DFT results

According to r2SCAN+rVV10, the (01-13) face of Pb2 Ra1 Se2 Te1 (P-3m1) has a specific surface energy of 0.39 J/m².
At the r²SCAN level, the (0 1 0) face of Al5 C20 N4 P1 Si18 (Pm) shows a specific surface energy of 2.86 J/m².